Within DFT (r2SCAN), rhombohedral Mg3Cu8Sn [No. 160] is found to have a Cu 3d PDOS at EF (states/eV/Cu atom) of 0.11, a Sn 5s PDOS at EF (states/eV/Sn atom) of 0.043 and a Sn 5p PDOS at EF (states/eV/Sn atom) of 0.72.

Within DFT (r2SCAN), hexagonal NbTcSi [No. 189] is found to have a Nb 4d PDOS at EF (states/eV/Nb atom) of 1.16, a Tc 4d PDOS at EF (states/eV/Tc atom) of 1.01 and a Si 3p PDOS at EF (states/eV/Si atom) of 0.083.

Within DFT (r2SCAN), orthorhombic Sr2Au5Si3 [No. 72] is found to have a Sr 4d PDOS at EF (states/eV/Sr atom) of 0.39, an Au 5d PDOS at EF (states/eV/Au atom) of 0.10 and a Si 3p PDOS at EF (states/eV/Si atom) of 0.46.

Within DFT (r2SCAN), tetragonal LaPt2Al4Si [No. 129] is found to have a La 5d PDOS at EF (states/eV/La atom) of 0.58, a La 4f PDOS at EF (states/eV/La atom) of 0.097, a Pt 5d PDOS at EF (states/eV/Pt atom) of 0.16, an Al 3p PDOS at EF (states/eV/Al atom) of 0.32 and a Si 3p PDOS at EF (states/eV/Si atom) of 0.30.